DFT results

TASK gives Si dangling bond with mixed Ge/O/Si backbonding near the interface of a HfO2/SiO2 stack on Si0.5Ge0.5(001) pseudomorphic to Si (0.6 Å beneath interface 1 in Si0.5Ge0.5, upper (001) Si0.5Ge0.5–SiO2 interface) (remark: one site in one model; shallow levels aren't counted) a thermodynamically stable charge state for all Fermi levels in the Si0.5Ge0.5 gap of 0.00 e.
hybrid DFT (HSE06) gives a normal Si-Si linkage near the interface of Si-lattice-matched strained Si0.5Ge0.5(001) with SiO2 (1.4 Å into the Si0.5Ge0.5 from interface 1, at a site bonded to 1 Ge + 1 O + 2 Si) (remark: one site in one model; shallow levels aren't counted) a thermodynamically stable charge state for all Fermi levels in the Si0.5Ge0.5 gap of 0.00 e.